When the reaction Zr(Me2amd)2* + F* + H(Me2amd)(g) → Zr(Me2amd)3* + HF(g) (Me2amd = N,N'-dimethylacetamidinate) at a top Zr atom (originally bonded to 6 F) on β-ZrF4 (-111) surface (1.80 nm² cell) is calculated with ωB97M-V//r²SCAN+rVV10 (remark: not checked against measurements), the reaction energy ΔE for taking up the ligand is 0.02 eV.

When the reaction Zr* + NMe3(g) → Zr(NMe3)* at a top Zr atom (originally bonded to 6 F) on β-ZrF4 (100) surface (1.54 nm² cell) is calculated with rev-vdW-DF2//r²SCAN+rVV10 (remark: not checked against measurements), the reaction energy ΔE for taking up the ligand is -1.52 eV.

We ran ωB97M-V//r²SCAN+rVV10 on the reaction Ga* + F* + SiBr4(g) → GaBr* + SiFBr3(g) at a top Ga atom (originally bonded to 6 F) on GaF3(01-12) at its sixfold site (2.01 nm² cell) (remark: not checked against measurements) and found that its reaction energy ΔE for taking up the ligand is -0.91 eV.

When the reaction Hf(acac)3* + Hacac(g) → Hf(acac)4* + H* (on O) at a top Hf atom (originally bonded to 6 O) on bare monoclinic HfO2(-111) (1.31 nm² cell) is calculated with HSE06-D3(BJ)//r²SCAN+rVV10 (remark: not checked against measurements; a state may be metastable; crowded by its periodic images), the reaction energy ΔE for taking up the ligand is -1.11 eV.